{"compound": "AsLi2Rb", "space_group": "Pmmn, no. 59", "method": "r²SCAN+rVV10", "electron density of states mass [m_e]": 0.26, "effective density of conduction states at 300 K [per cm³]": 3.4e+18, "distance to the next conduction band [eV]": 0.97, "hole mass [m_e]": 0.58, "hole density of states mass [m_e]": 1.4, "effective density of valence states at 300 K [per cm³]": 4.1e+19}
{"compound": "Cu2Se3O6", "space_group": "P-1", "method": "r²SCAN+rVV10", "electron mass within layers [m_e]": 15, "electron density of states mass [m_e]": 5.8, "effective density of conduction states at 300 K [per cm³]": 3.5e+20, "distance to the next conduction band of its spin [eV]": 0.04, "hole mass [m_e]": 6.1, "hole mass within layers [m_e]": 10}
{"compound": "AsCl6NaTl2", "space_group": "R-3, no. 148", "method": "r²SCAN+rVV10", "nearest neighbours (As–Cl) [Å]": 2.49, "nearest neighbours (Na–Cl) [Å]": 2.70, "nearest neighbours (Tl–Cl) [Å]": 3.20}
{"compound": "Nb2Pd8Ti", "space_group": "C2/m, no. 12", "method": "r2SCAN meta-GGA", "states at the Fermi level per eV per atom of its element (Ti 3d)": 0.90, "states at the Fermi level per eV per atom of its element (Nb 4d)": 1.11, "states at the Fermi level per eV per atom of its element (Pd 4d)": 0.24}
{"compound": "Ir2MoRh", "space_group": "Amm2, no. 38", "system": "193Ir Mössbauer spectroscopy", "method": "r2SCAN meta-GGA", "mean isomer shift against Ir metal [mm/s]": 0.71}
{"compound": "Ag2O4Zn", "space_group": "I4_1/a, no. 88", "method": "r2SCAN meta-GGA", "mean Bader charge (Ag) [e]": 1.12, "mean Bader charge (Zn) [e]": 1.40, "mean Bader charge (O) [e]": -0.91}
{"compound": "Au12GaIn3", "space_group": "P4/mmm, no. 123", "method": "r2SCAN meta-GGA", "mean interband ε2 from 800 to 2500 nm": 18}
{"compound": "BRh2Zn2", "space_group": "P4/mbm, no. 127", "method": "r2SCAN meta-GGA", "reflectance (450 nm) [%]": 51, "reflectance (550 nm) [%]": 63, "reflectance (633 nm) [%]": 59, "reflectance (650 nm) [%]": 58}